Calculations on the reaction N-H* + N-SiH2Cl* → (N)2SiH2* + HCl (later ligand exchange; following N-H* + SiH2Cl2 → N-SiH2Cl* + HCl; the grafted Si is bonded to one NH of the surface) on β-Si3N4(0001) with 6.0 NH2 and 6.0 NH per nm² (1.50 nm² cell) with ωB97M-V//r²SCAN+rVV10 with a CCSD(T) cluster correction (remark: r2SCAN+rVV10 missed its lab check on barriers; may be largely strain; other bonds change too) yield a ΔE‡_overall, largest rise from any state to a subsequent one, desorption step included of 1.85 eV.

With rev-vdW-DF2, we obtain for the carbon-depositing step CCCCC* → CCCC* + C* on aluminum-terminated Al₃Ta(110) a d_TS(C–C) of the breaking bond of 2.28 Å, an absolute value of the transition-state imaginary frequency, frozen slab of 321 cm^-1, a Bader charge on the adsorbate in the transition state (net) of -6.47 e and a zero-point vibrational energy correction to the forward reaction barrier of -0.04 eV.

With a mean-field microkinetic model on optB88-vdW//rev-vdW-DF2 (worse than guessing on published processes), we obtain for thermal ALD of Ru on Ru(0001) from Ru(CH2CHCH2)2(cod), then O2, then CH3OH (doses: 10 Pa for 2 s then 100 Pa for 10 s then 100 Pa for 10 s, with 5 s purges, cod: 1,5-cyclooctadiene) (remark: this model missed its lab check; the model has no sink for the precursor's carbon, so any that stays limits growth; no growth of Ru, with solid RuO2 favoured; that may be false, as this functional puts deposition too far uphill) a net Ru growth per cycle at 100 °C of 0.00 atoms/nm².

Calculations on N in an interstitial position in AlAs with DD-RSH-CAM (remark: a lower state may be missing; this method missed its lab check on levels) yield a no-phonon line energy for hole trapping by the defect in charge state -1 of 1.30 eV, a lattice relaxation energy for hole capture by the -1 charge state of 0.52 eV, a mean energy of the phonons coupled to hole capture by a centre of charge -1 of 40 meV, a lower bound on the Huang–Rhys factor S for hole capture in charge state -1 of 13.1, a classical activation barrier to radiationless hole capture at a centre of charge -1 of 0.29 eV and a vertical emission energy for radiative hole capture by the -1 state of 0.78 eV.